Simulation summary

Compound	Space group	Method	Formation energy [eV/atom]
HfPt2O6	P-31m	r²SCAN+D3(BJ)	-1.62
CuGaTeS	Cc	DFT (PBEsol)	-0.40
BaCu4As2	R-3m	DFT (PBEsol)	-0.35
ordered Pd5Se0.5S0.5	P-1	HSE06 hybrid DFT	-0.19